First-principles data

| Compound | Symmetry | Case | Method | ε_static as supplied to AMSET | ħω_po [meV] |
|---|---|---|---|---|---|
| BiSbSe4 | No. 8 | temperature: 600, bands: hse06, carriers: electrons, doping: 19 | phonons at Γ and the response to a field (r2SCAN+rVV10) | 86.9 | 16 |
| AcCoC2 | P41 | temperature: 600, bands: hse06, carriers: electrons, doping: 19 | phonons at Γ and the response to a field (r2SCAN+rVV10) | 37.3 | 25 |
| PbSnS2 | No. 11 | temperature: 600, bands: hse06, carriers: electrons, doping: 19 | phonons at Γ and the response to a field (r2SCAN+rVV10) | 33.9 | 29 |
| Ag2CdSiTe4 | No. 121 | temperature: 600, bands: hse06, carriers: electrons, doping: 19 | phonons at Γ and the response to a field (r2SCAN+rVV10) | 11.7 | 18 |
| RuInGa2 | No. 31 | temperature: 300, bands: hse06, carriers: holes, doping: 19 | phonons at Γ and the response to a field (r2SCAN+rVV10) | 31.9 | 28 |
| InAsSe | No. 62 | - | phonons at Γ and the response to a field (r2SCAN+rVV10) | 12.5 | 22 |
| Te7Se2 | No. 13 | temperature: 300, bands: hse06, carriers: holes, doping: 19 | phonons at Γ and the response to a field (r2SCAN) | 13.7 | 10 |
| Sn3As3P | No. 199 | temperature: 900, bands: hse06, carriers: holes, doping: 19 | phonons at Γ and the response to a field (r2SCAN) | 16.5 | 26 |
| InGa12AlN14 | Pmm2 | temperature: 300, bands: hse06, carriers: holes, doping: 19 | phonons at Γ and the response to a field (r2SCAN) | 10.1 | 89 |
| Ag2HgSiTe4 | No. 7 | - | phonons at Γ and the response to a field (r2SCAN) | 14.3 | 10 |
| pyrite-type PtP2 | - | temperature: 600, bands: hse06, carriers: electrons, doping: 21 | phonons at Γ and the response to a field (r2SCAN) | 19.9 | 40 |
| CdZnAs4 | F222 | temperature: 900, bands: hse06, carriers: holes, doping: 19 | phonons at Γ and the response to a field (r2SCAN+rVV10) | 18.6 | 15 |
| zinc-blende GaSb | - | temperature: 600, bands: hse06, carriers: electrons, doping: 19 | phonons at Γ and the response to a field (r2SCAN) | 16.8 | 29 |
| Sn2P2Se6 | R-3 | temperature: 600, bands: hse06, carriers: holes, doping: 19 | phonons at Γ and the response to a field (r2SCAN+rVV10) | 26.3 | 17 |
| CdAs2 | No. 33 | temperature: 900, bands: hse06, carriers: electrons, doping: 19 | phonons at Γ and the response to a field (r2SCAN) | 12.6 | 16 |
| ordered TlIn0.5Al0.5Te2 | No. 125 | temperature: 600, bands: hse06, carriers: electrons, doping: 19 | phonons at Γ and the response to a field (r2SCAN+rVV10) | 31.5 | 8 |